Computed values

[HSE06 (partly with r2SCAN force constants) + T-matrix and Boltzmann transport] carbon [Fd-3m, no. 227], Ga at a substitutional site, 1E20 defects/cc, defect charge -1, free-carrier scattering off (remark: the same calculation in r2SCAN missed its lab check on dopants that give free carriers): relative reduction in κ_ph (300 K) = 76 %, increase in inverse thermal conductivity at 300 K = 1.2 m K/kW
[RPBE ΔSCF on r2SCAN+rVV10 geometries] clean (110)-oriented RuAl surface, W atom (in F4W; bonded to 4 F, and to Ru of the surface) of reacted WF6 (split into F4W (on Al and Ru) and 2 × F (on Al and Ru)), θ = 1.00 nm⁻² (remark: not checked against measurements; other products may be lower; less sure for a transition metal in a compound): ΔE_B(W 4f7/2) relative to W bound to 6 F in WF6(g), with the adsorbate-free work function φ added to the Fermi-referenced E_B = -7.11 eV
[HSE06 on r2SCAN geometries] non-crystalline In–Ga–Zn oxide with [In]:[Ga]:[Zn] = 4:1:1, O atom (bonded to 2 In and 2 Zn; 2.63 Å from the defect) at an O vacancy holding two H (charge 0; as two H on metals; the missing O was bonded to 2 In, 1 Ga and 1 Zn; nearest metals Ga at 2.0 Å, In at 2.4 Å, Zn at 2.4 Å, In at 2.5 Å and In at 3.2 Å) (remark: such values missed their lab check; a learned potential made the glass): ¹⁷O QCC (C_Q) = 3.12 MHz
[r2SCAN+rVV10] atomic H adsorbed on hydroxylated β-Ga2O3(010), with 5.8 terminal OH and 5.8 bridging OH per nm², θ = 0.73 nm⁻² (remark: a self-trapped state could be lower; the gap nearly closes, so it's sensitive to the cell and method): sum of the net atomic Bader charges over the adsorbate = 0.63 e, shift in the local vacuum level above the surface upon adsorption = -0.75 eV, unsigned net spin moment of the adsorbate by Hirshfeld population analysis = 0.00 μ_B
[ωB97X-D3(BJ)] the transition state of the gas-phase ligand exchange Ru(C2H5)Cp(CO)2 + SiH3N(CH3)2 → Ru(N(CH3)2)Cp(CO)2 + SiH3CH2CH3, singlet path: imaginary frequency ν‡ (absolute value) = 336 cm^-1, net Hirshfeld charge on the first reactant moiety = 0.09 e
[PBEsol] (110)-oriented silicon with hydrogen surface termination outside the reaction site, band of the Si-H stretch of SiH bonded to three Si (2 modes per cell) at the reacting site before the step SiH2CH3* → SiH* + CH4(g) (at two bonded surface atoms (Si-SiH2CH3 and Si-H)), 1.3 nm² supercell (remark: not checked against measurements; rough, from few k-points): infrared intensity per cell, sum of the two in-plane polarizations = 83 km/mol
[r²SCAN] Σ13 (001) twist grain boundary in fcc Al (remark: this method missed its lab check): specific grain boundary energy = 0.477 J/m^2, excess volume divided by interface area, δV = 0.27 Å
[ωB97M-V/C-PCM//B3LYP-D4 with no outer waters] the aqueous half-reaction [PtCl3(OH)2(H2O)]⁻ + 2 H⁺ + 2 e⁻ ⇌ [PtCl3(H2O)]⁻ + 2 H2O (remark: the same calculation in ωB97M-V/SMD missed its lab check; a species may have a lower form): standard electrode potential relative to the standard hydrogen electrode (SHE) = 1.31 V
[binary-encounter-Bethe (BEB) theory on Hartree-Fock orbitals with an ωB97M-V threshold] gaseous SiH3(NC4H8), name: (pyrrolidino)silane (remark: not checked against measurements): maximum of the total ionization cross section σ_ion(E) for electron collisions = 16.1 Å², energy of the electron-impact ionisation cross-section maximum = 73 eV
[HSE06] 4H-silicon carbide [P6_3mc, no. 186], interstitial Fe atom, 4H polytype, charge +1, spin 3/2, about C3v symmetry, nucleus: Si with 4 C at 1.81 to 2.01 Å and 1 Fe at 2.15 Å, 2.15 Å from the atom with the most spin, mean of 3 alike (remark: the isotropic part lacks core polarization): ²⁹Si Fermi contact term = 7.68 MHz, ²⁹Si anisotropic hyperfine parameter b (with A∥ = a + 2b) = -0.57 MHz
[harmonic transition-state theory on RPBE//rev-vdW-DF2] CCCCO(ads) → CCC(ads) + CO(ads) on Mo(110): log10 of the forward rate coefficient in s⁻¹ at 200 °C = 8.3, log10 of the forward rate coefficient in s⁻¹ at 300 °C = 9.2, log10 of the forward rate coefficient in s⁻¹ at 400 °C = 9.9, log10 of the backward rate constant in site⁻¹ s⁻¹ at 300 °C and unit coverages = 3.9
[RPBE on rescaled r2SCAN geometries] tungsten [Im-3m, no. 229], freestanding (100) thin film (t = 0.63 nm), 4 monolayers (remark: functionals differ widely on its moments): Fermi-level DOS per atom = 1.31 states/(eV atom)
[r2SCAN+rVV10 on r2SCAN geometries] yttrium interstitial in amorphous InGaZnO4, charge state +3, averaged over cells (remark: not checked against measurements; a learned potential made the glass): barrier for 10 Å migration out of its deepest site = 3.58 eV
[r2SCAN+rVV10] clean Ge(001)-2×1, neutral P atom on Ge's site, 1.28 nm² cell: mean P-host bond distance (P in the 6th atomic layer) = 2.42 Å, mean length of the P atom's bonds to the host (in the ninth atomic layer) = 2.42 Å
[optB88-vdW//rev-vdW-DF2] ScSi [Cmcm], (131) surface, outer planes as cut: Si2/Sc/Sc/Si2 at depths of 0.0/0.4/1.7/2.1 Å, axes: 4.0 × 9.9 × 3.7 Å (remark: not checked against measurements): work function Φ = 4.62 eV
[DD-PBE0] single O2 molecule in an interstitial position in amorphous 2:1 In-Ga oxide, site: beside a void, form at q = 0: triplet O2, metal bonds: none on either O (remark: a learned potential made the glass; not checked against measurements, and a related check on crystals missed; one site in one model): effective electron correlation energy (U) = 0.75 eV
[PBEsol] antipolar orthorhombic (Pbca) Hf0.5Zr0.5O2 with Ce on 6.25% of the cation sites, clamped to the polar phase's (111) plane at -2% biaxial strain, in its own lowest orientation, one quasi-random Hf15Zr15Ce2O64 cell (remark: not checked against measurements): shortest cell edge in the pseudocubic setting = 5.009 Å, b_pc (a_pc ≤ b_pc ≤ c_pc) = 5.048 Å, longest edge of the pseudocubic cell = 5.210 Å
[ωB97M-V/SMD//B3LYP-D4] third intermediate in the aqueous cleavage of the Si-O bond of Si(OSiH3)2F-OSiH3 (a cluster model of SiO2) by water, 3 further explicit waters, in pure water, associative path; at this point: adduct: WBI of the Si–O bond to the leaving group = 0.35, IAO-derived charge of the silicon center = 1.93 e, q_IAO(leaving O) = -0.85 e
[r2SCAN+rVV10] substrate-free ZrO2 film with a thickness of 6 cation layers, cut parallel to the (100) plane of the polar Pca21 crystal, c as the polar axis, uptake of 2 NH3 per surface in a 26 Å² cell (remark: not checked against measurements): tensile (+) or compressive (−) surface stress along the cell's 5.06 Å axis = -0.21 N/m, surface stress component perpendicular to the 5.06 Å axis (positive in tension) = -1.31 N/m, absolute shear surface stress along the 5.06 Å lattice vector = 2.59 N/m
[r2SCAN ΔSCF on r2SCAN+rVV10 geometries] Ru(0001), with a quarter layer of O in hcp hollows (2×2), Cl atom (in C3H7ClSi; bonded to Si, and to Ru of the surface) of reacted Si(nPr)Cl3 (split into C3H7ClSi (on O and Ru) and 2 × Cl (on Ru)), coverage 0.99 per nm² (remark: not checked against measurements; other products may be lower): core-level Cl 2p3/2 binding-energy shift (relative to Cl bonded to Si in gaseous Si(nPr)Cl3, after adding the adsorbate-free surface's work function) = -2.24 eV, initial-state part of the Cl 2p3/2 shift (relative to Cl bonded to Si in gaseous Si(nPr)Cl3, after adding the adsorbate-free surface's work function) = 0.59 eV, final-state (screening) part of the Cl 2p3/2 shift (relative to Cl bonded to Si in gaseous Si(nPr)Cl3, after adding the adsorbate-free surface's work function) = -2.83 eV
[TASK] V_O–2F complex near the interface of a-HfO2 on a-In3GaZn2O8, 0.1 Å into the a-HfO2 from interface 1 (remark: one site in one model; shallow levels aren't counted): most stable charge state over the full E_F range of the a-In3GaZn2O8 bandgap = 0.00 e
[r2SCAN+rVV10//rev-vdW-DF2] H2/Ir(111) with 2.5 EtCp nm⁻² preadsorbed, 1.61 nm² surface supercell (remark: the same calculation in rev-vdW-DF2 missed its lab check on clean surfaces; it may split as it lands): adsorption energy, with more negative values meaning stronger binding = -0.10 eV
[r2SCAN with half a core hole] amorphous InGaZnO4, O atom (of a hydroxyl; neighbours Ga at 1.95 Å (which has 4 O), In at 2.31 Å (5 O), In at 2.37 Å (5 O); H at 0.983 Å; 0.98 Å from the defect) at interstitial H (charge +1; as a hydroxyl; nearest metals Ga at 2.4 Å, Ga at 2.6 Å, In at 2.7 Å, In at 2.8 Å and In at 2.8 Å), broadening of 1 eV, energy axis shifted so the ZnO peak matches experiment (remark: not checked against measurements; a learned potential made the glass): O K-edge absorption intensity at the top of peak 1 of 2 (as a cross section) = 1.73 Mb, O K-edge XANES peak height (absolute cross section, 2nd of 2 peaks) = 0.52 Mb
[LDA] Hf0.75Zr0.25O2 with the antipolar Pbca structure, zero stress, one Hf24Zr8O64 special quasirandom structure (SQS) (remark: not checked against measurements): energy relative to the polar orthorhombic Pca2_1 phase = -17.3 meV per formula unit